Simulation summary

BeMgO$_{8}$Se$_{2}$ [P$\bar{4}$] | DFT (r2SCAN) | crystallographic density D$_{x}$: 2.92 g cm⁻³ | formation energy with respect to competing phases: 53 meV atom⁻¹ | E$_{coh}$: 4.22 eV per atom